Calculated properties

Crystal & Symmetry & System & Functional & Remark & Strain component in the direction normal to (110) [%] \\
\hline
LaCuOSe & P4/nmm & +2% biaxial strain in the (110) plane & DFT-PBE & doubtful & -1.523 \\
RbCuTiN2 & P-4m2 & -0.8% biaxial strain in the (110) plane & DFT-PBEsol & - & 0.238 \\
TaAs & I4$_{1}$md & -3% biaxial strain in the (110) plane & DFT-PBEsol & - & 1.310 \\
Li$_{2}$FeNiO$_{4}$ & I-4m2 & +1.6% biaxial strain in the (110) plane & DFT-PBEsol & - & -0.818 \\
Mg$_{2}$CdZnSe$_{4}$ & P4/mmm & -1.5% biaxial strain in the (110) plane & DFT-r2SCAN & - & 1.057 \\
Nb$_{5}$Ge$_{3}$ & I4/mcm & -3% biaxial strain in the (110) plane & DFT-PBE & - & 2.322 \\
HfTa2NbC4 & I4/mmm & +0.75% biaxial strain in the (110) plane & DFT-PBEsol & - & -0.408 \\
Mn$_{2}$GaAlGe$_{2}$ & P4mm & -2.4% biaxial strain in the (110) plane & DFT-PBEsol & - & 2.136 \\